Simulation summary

At the r2SCAN level, Ce3HfO8 (Pm-3m) (remark: doubtful: the cell and its end members may not have kept one structure) shows an energy of mixing from CeO2 and HfO2 in the Fm-3m structure of 47.58 meV/atom.